Computed values

Task: estimate the r2SCAN+D3(BJ) result for Be₆S₅O [P31m, No. 157] ((0001)-plane biaxial strain: +1.6%).
Answer: calculated Eg 3.96 eV